{"formula": "single W adatom on a coherently strained Cu bilayer on a substrate of Ir(111)", "xc": "DFT-PBEsol", "remark": "not checked against measurements; the adatom is metastable, as it's lower once it enters or rearranges the surface; it may sink or react before it hops; it's partly embedded in the top layer; functionals disagree on its spin; the added element's arrangement is assumed", "adatom migration barrier for hopping in the most favorable direction [eV]": 0.688, "E_a (exchange mechanism, adatom with surface atom) [eV]": 0.090}
{"formula": "a single Mn adatom on Al(111) under 1.5% of biaxial tension", "xc": "r²SCAN+rVV10", "remark": "not checked against measurements", "adatom migration barrier for hopping in the most favorable direction [eV]": 0.044}
{"formula": "single phosphorus adatom on a bare AlN(101̄0) surface", "xc": "rev-vdW-DF2", "remark": "the same calculation in r2SCAN+rVV10 missed its lab check on barriers", "adatom migration barrier for hopping in the most favorable direction [eV]": 1.191, "adatom migration barrier for hopping in the second most favourable direction [eV]": 2.060}
{"formula": "single Ir adatom on single-layer MoS₂ with its in-plane lattice constant expanded by 1.5% in both directions", "xc": "r²SCAN+rVV10", "remark": "this method missed its lab check on barriers", "adatom migration barrier for hopping in the most favorable direction [eV]": 0.987}
{"formula": "a single Zn adatom on Si(100)-(2×1), with one Cl on each dimer atom", "xc": "rev-vdW-DF2", "remark": "the same calculation in r2SCAN+rVV10 missed its lab check on barriers; it may desorb before it hops", "adatom migration barrier for hopping in the most favorable direction [eV]": 0.419}
{"formula": "isolated In adatom on Zr(0001)", "xc": "r²SCAN+rVV10", "remark": "this method missed its lab check on barriers; the slab's magnetism may be an artefact", "adatom migration barrier for hopping in the most favorable direction [eV]": 0.110}
{"formula": "a single Co adatom on Cu(100) with Cr in a quarter of its top layer", "xc": "DFT-PBEsol", "remark": "not checked against measurements; a lower route may have been missed; the added element's arrangement is assumed", "adatom migration barrier for hopping in the most favorable direction [eV]": 0.708}
{"formula": "single adsorbed tungsten atom on (111)-oriented rhodium strained 1.5% in biaxial tension", "xc": "RPBE", "remark": "not checked against measurements", "adatom migration barrier for hopping in the most favorable direction [eV]": 0.436}
{"formula": "isolated Os atom on a single MoSe₂ layer", "xc": "HSE06//r²SCAN+rVV10", "remark": "the same calculation in r2SCAN+rVV10 missed its lab check on barriers; the adatom is metastable, as it's lower once it enters or rearranges the surface; assumes that the spin changes freely along the path", "adatom migration barrier for hopping in the most favorable direction [eV]": 1.093}
{"formula": "Mo/Ti(0001) (single adatom, 3% biaxial compression)", "xc": "r²SCAN+rVV10", "remark": "not checked against measurements; probably depends on the cell's size; functionals disagree on its spin; the clean slab's structure differs between functionals", "adatom migration barrier for hopping in the most favorable direction [eV]": 0.040}
{"formula": "isolated Cu adatom on Ag(100)", "xc": "r²SCAN+rVV10", "remark": "this method missed its lab check on barriers", "adatom migration barrier for hopping in the most favorable direction [eV]": 0.720, "E_a (exchange mechanism, adatom with surface atom) [eV]": 0.508}
{"formula": "isolated Pt adatom on Os(0001)", "xc": "r²SCAN+rVV10", "remark": "this method missed its lab check on barriers", "adatom migration barrier for hopping in the most favorable direction [eV]": 0.376}
{"formula": "single W adatom on bare CoSi2(111), ending in a Si-Co-Si trilayer", "xc": "RPBE", "remark": "the same calculation in r2SCAN+rVV10 missed its lab check on barriers", "adatom migration barrier for hopping in the most favorable direction [eV]": 2.757}
{"formula": "isolated C adatom on Re(0001)", "xc": "DFT-PBEsol", "remark": "the same calculation in r2SCAN+rVV10 missed its lab check on barriers", "adatom migration barrier for hopping in the most favorable direction [eV]": 0.462}